r2SCAN+rVV10 gives a Cl atom (bonded to Hf; one of 2 alike) of gaseous dichlorobis(cyclopentadienyl)hafnium (HfCp2Cl2) (isolated molecule) an interatomic distance between bonded Cl and Hf atoms of 2.40 Å.